Crystal & Space group & Theory & Electron density of states mass [m_e] & Effective density of conduction states at 300 K [per cm³] & Distance to the next conduction band [eV] & Hole mass [m_e] & Hole density of states mass [m_e] & Effective density of valence states at 300 K [per cm³] \\
\hline
Na3Zn2SbO6 & #12 & r²SCAN & 0.34 & 5.1e+18 & 3.82 & 3.4 & 9.7 & 7.6e+20 \\
Tl2TiCl5F & I4mm & r²SCAN+rVV10 & 2.4 & 9.1e+19 & 0.33 & 0.71 & 0.70 & 1.5e+19 \\
CsC2N7O6 & P-1 & r²SCAN & 11 & 8.9e+20 & 0.01 & 29 & 15 & 1.5e+21 \\
La2ONBr & C2/m & r²SCAN & 3.5 & 1.7e+20 & 0.70 & 2.2 & 5.2 & 3e+20 \\